{"compound": "(011) facet of polar orthorhombic HfO2 (space group Pca21)", "system": "polar axis c, with water at a chemical potential of -1.0 eV from a free molecule's energy at 0 K, lowest termination found, mean of both sides, with H⁺ taken off on the polarization's positive face and H⁺ added on its negative one", "method": "r²SCAN+rVV10", "remark": "this method missed its lab check", "surface energy [J/m²]": 1.20}
{"compound": "bare (0001) face of ruthenium", "system": "reaction [C7H5O]* + HfCp(NMe2)3 → NMe2* + [C7H5O]Hf(C5H5)(NMe2)2* (HfCp(NMe2)3 = (cyclopentadienyl)tris(dimethylamido)hafnium) at a full inhibitor layer of benzaldehyde (bound by benzaldehyde → C7H5O* + ½ H2; 2.5 per nm²), 1.57 nm² of surface per supercell", "method": "optB88-vdW//r²SCAN+rVV10", "remark": "not checked against measurements; a higher saddle may lie on the way; a surface atom is drawn up, over an unknown barrier; from a constrained structure, not a true saddle", "energy of the transition state with respect to the separated reactants [eV]": 0.79, "energy barrier with respect to the adsorbed state [eV]": 1.97}